First-principles data

Compound & Symmetry & Method & Result \\
\hline
(11-2) Mg2TeO5 surface & No. 15 & r2SCAN & specific surface energy 1.20 J/m² \\
ordered Hg0.8Cd0.2Te0.2Se0.8 & No. 82 & HSE06 & average volume per atom 30.5 A^3/atom \\